Formula; Space group; System; Functional; Remark; Result
Cs2CaMn2Te4; C2/m; +0.8% biaxial strain in the (010) plane; DFT (r2SCAN); -; "largest local magnetic moment (spin contribution) 4.315 μ_B; strain energy 0.469 meV per atom; mean in-plane stress σ∥ (positive = tensile) 0.301 GPa"
PbVF₆; R3̄m; -; DFT (r2SCAN); -; largest local magnetic moment (spin contribution) 0.962 μ_B
C₈H₂₀AsLiO₄; C2/c; under 9 GPa; mTASK; -; largest local magnetic moment (spin contribution) 0.845 μ_B
MgVF₆; C2/m; -; r2SCAN+D3(BJ); -; largest local magnetic moment (spin contribution) 0.839 μ_B
KNdSe₂; R3̄m; -; MS1; not the ground state; largest local magnetic moment (spin contribution) 2.657 μ_B
CrPt2In; P4/mmm; -; DFT (LDA); -; largest local magnetic moment (spin contribution) 3.392 μ_B
cubic SrVO₃; Pm3̄m; -; rSCAN; doubtful; largest local magnetic moment (spin contribution) 0.992 μ_B
Cs₂LiCoF₆; P3̄m1; -; DFT (PBEsol); -; largest local magnetic moment (spin contribution) 3.055 μ_B